Formula, Symmetry, System, Method, Result
C54-TiSi2, -, -1% (001) biaxial strain, DFT-PBEsol, longest distance from Si to its first shell of neighbours 2.741 Å; strain normal to the (001) plane 0.249 %
Si2N2O, Cmc21, -, DFT-PBEsol, longest distance from Si to its first shell of neighbours 1.734 Å